[LAK on r2SCAN geometries] amorphous form of InGaZnO4, O atom (bonded to 1 In and 1 Ga at 1.79 to 2.02 Å), defect-free, quenched sample 8 (remark: such values missed their lab check; a learned potential made the glass): ¹⁷O QCC (C_Q) = -5.63 MHz